DFT results

| compound | symmetry | functional | enthalpy of formation [eV/atom] |
|---|---|---|---|
| Th₂Tl₂Au₂Se₅S | #38 | PBEsol | -1.01 |